Sb2S3, sheet by r²SCAN+rVV10 => E_vac − E_CBM 5.17 eV